Calculated properties

Calculations on PH3 adsorbed on a-Al2O3 slab with 7.2 surface OH per nm² (1.11 nm² supercell) with r2SCAN+rVV10 (remark: includes a surface proton's move; one patch of a glass that a learned potential made; the slab has a lower form) yield a change in the cell's dipole moment on adsorption (positive if its positive end points outward) of 0.28 e Å, a zero-point correction to the adsorption energy of 0.07 eV and a harmonic entropy of adsorption (250 °C, 1 bar) of -121 J/(mol K).
Calculations on the gas-phase reaction Sb(OEt)3 → Sb(OH)(OEt)2 + C2H4 with transition-state theory on PBE0-D3(BJ) (remark: not checked against measurements) yield a log10 of the high-pressure rate constant in s⁻¹ (200 °C) of -14.4, a log10 of the high-pressure rate constant in s⁻¹ (300 °C) of -9.5 and a log10 of the high-pressure rate constant in s⁻¹ (400 °C) of -6.1.
With r2SCAN+rVV10, we obtain for lanthanum-doped wurtzite AlN (8.33% of cation sites) with dopants only in alternate basal planes (mechanically free, Al44La4N48 cell, homogeneous polarity inversion along the layered hexagonal pathway) (remark: this method missed its lab check; real films switch at far lower fields) an intrinsic coercive field from the path's steepest slope (forward) of 45.7 MV/cm and an intrinsic coercive field from the path's steepest slope (backward) of 45.8 MV/cm.
Calculations on NiAl (CsCl prototype), Σ5 (210)[001] symmetric tilt GB, Ni on Al site (substituting on the most open Al site, one antisite atom per 0.73 nm²) with r2SCAN (remark: not checked against measurements) yield a segregation energy from a substitutional site in bulk NiAl (negative if bound) of -0.16 eV.